Calculated properties

compound	symmetry	system	functional	remark	result
hexagonal SrIn2SbP	P63mc, No. 186	-	MACE-MPA-0 (machine-learned potential)	-	lowest optical phonon at the zone centre (negative if imaginary) 27.93 cm⁻¹
trigonal W2Mo2S3Se5	P3m1, No. 156	-	PET-OMAD-S+D3(BJ) (machine-learned potential)	-	volume 17.8 Å³/atom
Zn4S3Te	P3m1	-	PBEsol	-	shear modulus (Hill average) 30.67 GPa; Young's modulus (Hill average) 80.04 GPa; elastic constant C11 112.7 GPa; elastic constant C12 50.73 GPa; elastic constant C13 39.36 GPa
trigonal GeSi7C8	P3m1, No. 156	+2% [0001] uniaxial strain, lateral dimensions fixed	r2SCAN+rVV10	doubtful: the result may have an error that comes from the set-up or the analysis	mean electron effective mass 0.35 m_e
WTaSi4	Cmme	-	r2SCAN	-	volume 14.0 Å³/atom
monoclinic Sc2InN3	C2/m, No. 12	C2/m ordering, 44% unlike pairs	PBEsol	-	theoretical band gap 1.10 eV
trigonal Sn3Ge5	P3m1, No. 156	under an applied pressure of 1 GPa	PBE	-	lattice constant a 4.258 Å; lattice constant c 14.20 Å; density 5.358 g/cm³; mean distance to the nearest neighbour 2.581 Å; shortest distance from Ge to its first shell of neighbours 2.487 Å; longest distance from Ge to its first shell of neighbours 2.679 Å
orthorhombic TaNBr	Cmmm, No. 65	-	PBE	-	lattice constant a 6.763 Å; lattice constant b 9.748 Å; lattice constant c 3.183 Å; density 8.701 g/cm³; mean distance to the nearest neighbour 2.248 Å